1. orthorhombic K2Na2NbW3O12 in Pmm2, No. 25: r2SCAN density 6.63 g/cm³, E_hull (compound itself excluded from the hull) 8 meV/atom, cohesion energy 5.83 eV atom⁻¹, density of states at the Fermi level 0.18 per eV per atom
2. trigonal Cd5Te4Se in P3m1, No. 156: r2SCAN+rVV10 density 5.74 g/cm³, E_hull (compound itself excluded from the hull) 14 meV/atom, cohesion energy 2.48 eV atom⁻¹
3. triclinic RbTl3(IO3)6 in P-1, No. 2: r2SCAN density 5.88 g/cm³, E_hull (compound itself excluded from the hull) -1 meV/atom, cohesion energy 2.92 eV atom⁻¹
4. Ti2NbZn in Fm-3m: r2SCAN density 6.47 g/cm³, E_hull (compound itself excluded from the hull) 87 meV/atom, cohesion energy 4.37 eV atom⁻¹, density of states at the Fermi level 0.99 per eV per atom
5. ScV2O6 in Cm: r2SCAN+U density 3.35 g/cm³, E_hull (compound itself excluded from the hull) 56 meV/atom
6. In4GeAs2S in I-4: r2SCAN+rVV10 density 5.33 g/cm³, E_hull (compound itself excluded from the hull) 25 meV/atom, cohesion energy 3.31 eV atom⁻¹
7. orthorhombic osmium diselenide (OsSe2) in Pnnm, No. 58: r2SCAN density 10.39 g/cm³, E_hull (compound itself excluded from the hull) 6 meV/atom, cohesion energy 4.65 eV atom⁻¹; vs experiment: OsSe2 (Pa-3): cohesive energy = 4.42 eV per atom (heats of formation)
8. trigonal La2GdO3 in P-3m1, No. 164: r2SCAN density 8.25 g/cm³, E_hull (compound itself excluded from the hull) 41 meV/atom, cohesion energy 6.44 eV atom⁻¹, density of states at the Fermi level 0.48 per eV per atom
9. tetragonal Mn2AlSi in I4/mmm, No. 139: r2SCAN density 5.32 g/cm³, E_hull (compound itself excluded from the hull) 33 meV/atom, cohesion energy 3.99 eV atom⁻¹, density of states at the Fermi level 0.62 per eV per atom
10. monoclinic SnBr2F2 in C2/c, No. 15: r2SCAN+rVV10 density 4.23 g/cm³, E_hull (compound itself excluded from the hull) 10 meV/atom, cohesion energy 3.35 eV atom⁻¹
11. orthorhombic Y7Pd2Te2 in Imm2, No. 44: r2SCAN+rVV10 density 6.04 g/cm³, E_hull (compound itself excluded from the hull) -14 meV/atom, cohesion energy 4.97 eV atom⁻¹, density of states at the Fermi level 0.71 per eV per atom
12. trigonal barium manganese niobate (Ba3MnNb2O9) in P-3m1, No. 164: r2SCAN+U density 6.27 g/cm³, E_hull (compound itself excluded from the hull) -59 meV/atom; vs experiment: density = 6.337 g/cm³ (perovskite, theoretical density from lattice constants)
13. cubic Sc2Ti2O7 in Fd-3m, No. 227: r2SCAN+U density 4.19 g/cm³, E_hull (compound itself excluded from the hull) 84 meV/atom
14. tetragonal Pt9Zn2Sb in P4/mmm, No. 123: r2SCAN density 18.10 g/cm³, E_hull (compound itself excluded from the hull) 17 meV/atom, cohesion energy 5.04 eV atom⁻¹, density of states at the Fermi level 0.59 per eV per atom
15. trigonal barium metatantalate (BaTa2O6) in P-31m, No. 162: r2SCAN+rVV10 density 7.12 g/cm³, E_hull (compound itself excluded from the hull) 35 meV/atom, cohesion energy 7.30 eV atom⁻¹; vs experiment: BaTa2O6 (hexagonal, P6/mmm): density = 7.65 g/cm³ (experimental density)
16. tetragonal ZrCoGa2 in I4mm, No. 107: r2SCAN density 7.94 g/cm³, E_hull (compound itself excluded from the hull) -11 meV/atom, cohesion energy 4.54 eV atom⁻¹, density of states at the Fermi level 0.47 per eV per atom